| Compound | Space group | Case | Theory | Remark | Result |
|---|---|---|---|---|---|
| monoclinic Au3Ag7 | C2/m | - | r²SCAN | - | lattice constant a 14.83 Å; b lattice parameter 4.079 Å; lattice parameter c 5.849 Å; mass per unit volume 12.89 g cm⁻³; nearest-neighbor distance averaged over all atoms 2.897 Å; conventional unit cell angle β 101.5 ° |
| AlGa3S4I4 | Cm | - | r2SCAN+D3(BJ) | doubtful | conduction-band effective mass 0.41 m_e |
| tetragonal LiZr2Mo | P4/mmm | - | TM | doubtful: it relaxed to a cell whose proportions differ from the given one's by over 8% | N(E) within ~0.2 eV of EF 1.096 states/eV per atom; mean magnitude of the group velocity on the Fermi surface 2.909 10⁵ m/s |
| orthorhombic MnPd3Au4 | Immm | - | r²SCAN | - | mass per unit volume 14.86 g cm⁻³; nearest-neighbor distance averaged over all atoms 2.793 Å; lattice constant a 3.987 Å; b lattice parameter 4.059 Å; lattice parameter c 16.04 Å; average nearest-neighbor distance at the 12-coordinate Au site 2.860 Å |
| Zn4HgO5 | I4/m | - | SevenNet-0 (machine-learned potential) | without LO-TO splitting | maximum zone-center phonon frequency (no LO-TO splitting) 589 cm^-1 |
| L12 Au3Cu | - | biaxial ε∥ = -1%, (110) plane | r²SCAN | - | strain energy per atom 1.663 meV/atom; average in-plane stress (tensile positive) -1.555 GPa |
| cubic YB6 (yttrium hexaboride) | Pm-3m | biaxial ε∥ = -2%, (110) plane | PET-OMat-S (machine-learned potential) | - | strain energy per atom 6.852 meV/atom; average in-plane stress (tensile positive) -5.768 GPa |
| tetragonal Nb6MoRu | I4/mmm | sheared by +2.4% between the [110] and [001] axes | M11-L | - | N(E) within ~0.2 eV of EF 0.671 states/eV per atom |
| orthorhombic BaCaLi2Bi4 | Imma | - | GGA-PBEsol | doubtful | N(E) within ~0.4 eV of EF 0.606 states/eV per atom |
| monoclinic Hf2ZrNbO8 | C2/m | - | SevenNet-l3i5 (machine-learned potential) | - | frequency of the lowest Γ-point optical mode (negative values denote imaginary frequencies) 67.14 cm^-1 |
| ZrCrIr6 | P4/mmm | - | HSE | - | net magnetic moment μ 0.22 μB/atom |
| orthorhombic V4Pt | Fmmm | under 12 GPa | GGA-PBEsol | - | volume 12.8 A^3/atom |
| trigonal HfZrVS6 | P3m1 | sheared by +4.5% between the [11-20] and [1-100] axes | rev-vdW-DF2 | - | nearest-neighbor distance averaged over all atoms 2.452 Å; maximum first-shell S–neighbour separation r_max 2.621 Å |
| tetragonal CoPt3Al12 | P4/mmm | biaxial ε∥ = -2.25%, (001) plane | r²SCAN | - | lattice constant a 3.773 Å; lattice parameter c 15.68 Å; mass per unit volume 7.198 g cm⁻³; nearest-neighbor distance averaged over all atoms 2.655 Å; minimum first-shell coordination distance d_min of Pt 2.668 Å; maximum first-shell Pt–neighbour separation r_max 2.798 Å |
| hexagonal AgMnS2 | P63/mmc | in the AgNiS2 lattice | PBEsol+SOC | - | net magnetic moment μ 0.51 μB/atom |
| hexagonal La2PtAs2 | P63/mmc | - | GGA-PBEsol | - | volume 24.6 A^3/atom |
| ZrMoVN3 | Imm2 | - | N12 | - | volume 10.3 A^3/atom |
| CsBe4As3 | P4/mmm | -3% uniaxial strain along [001] | HSE | - | theoretical band gap Eg 1.24 eV |
| orthorhombic Fe5PtPdNi | Immm | - | EAM (force field) | - | shear sound speed (polycrystalline) 1.968 km s⁻¹; θD^el 287.2 K |
| BeCd3TeS3 | Amm2 | on the lattice of BeHg3TeS3 | PBEsol0 | - | theoretical band gap Eg 2.50 eV |
| CsVSb | P4/nmm | - | SevenNet-l3i5 (machine-learned potential) | - | ΔEf -0.23 eV per atom |
| hexagonal Kr (krypton) | P63/mmc | under 8 GPa | rev-vdW-DF2 | - | volume 28.2 A^3/atom |
| tetragonal SnO2 (stannic oxide) | I4/m | sheared by +3.38% between the [100] and [001] axes | GGA-PBEsol | - | strain energy per atom 3.113 meV/atom; shear stress σs 1.931 GPa |
| NaAlSiO4 | C2 | - | DFT-LDA | doubtful: it includes the strain energy of another functional's geometry | configurational energy relative to the ordered I-4 structure containing 100% unlike pairs 39.39 meV/atom |
| rhombohedral SrBiFeNbO6 | R3 | -2.25% biaxial strain parallel to (0001), zero out-of-plane strain | PBEsol+U | - | net magnetic moment μ 0.40 μB/atom |
| Fe2Pd | P-3m1 | on the lattice of Fe2Ni | GGA-PBEsol | - | N(E) within ~0.2 eV of EF 1.184 states/eV per atom; electron spin polarization in an energy window around EF -57.71 %; maximum local spin moment 2.709 Bohr magnetons |
| WPt6Sn | P4/mmm | - | GGA-PBEsol | - | frequency of the lowest Γ-point optical mode (negative values denote imaginary frequencies) 54.55 cm^-1 |
| TaHf7N4 | P3m1 | - | AM05 | - | N(E) within ~0.4 eV of EF 0.593 states/eV per atom |
| orthorhombic Cd2SSe | Cccm | - | MS0 | doubtful: it includes the strain energy of another functional's geometry | energy relative to the I41/amd ordering 0.296 meV/atom |
| GaBNSb | P3m1 | at 4.5 GPa | DFT-LDA | - | N(E) within ~0.4 eV of EF 0.145 states/eV per atom |
| orthorhombic Ti3TaC3 | Cmcm | biaxial ε∥ = +0.8%, (010) plane | PET-MAD-S 1.6 (machine-learned potential) | - | volume 11.8 A^3/atom |
| tetragonal ZrNbSi2Bi2 | P4mm | under uniaxial strain of -2.4% in the [001] direction | mBEEF | - | strain energy per atom 5.418 meV/atom; uniaxial tensile stress (negative in compression) -3.516 GPa |